GGA-PBEsol predicts that LiAgTaNbO<sub>6</sub> (R3) has a formation energy of -2.34 eV/atom.
GGA-PBE gives CdGa2As2 (Cmmm) (remark: doubtful: it includes the strain energy of another functional's geometry) a formation energy of 0.14 eV/atom.